PBEsol gives ordered PbHg2S0.5Te2.5 (space group P3m1) a formation energy of -0.11 eV/atom.

HSE06 gives Ba2SnGeO6 (space group P21) (remark: doubtful: it includes the strain energy of another functional's geometry) a formation energy of -2.22 eV/atom.

PET-OMat-S (machine-learned potential) gives Sr5AsP7 (space group Cm) a formation energy of -0.87 eV/atom.

PBEsol gives BaN2Ti (space group P4/nmm) a formation energy of -1.44 eV/atom.